Computed values

## wurtzite GaN, at 12 GPa
DFT (PBEsol) results
volumetric change: -5.395 %

## delafossite CuAlO2 [R-3m], at 2 GPa
DFT (PBEsol) results
volumetric change: -1.123 %

## tetragonal KHF₂, at 4 GPa
DFT (PBEsol) results
volumetric change: -9.899 %

## alpha-quartz SiO₂, at 4 GPa
DFT (PBEsol) results
volumetric change: -9.392 %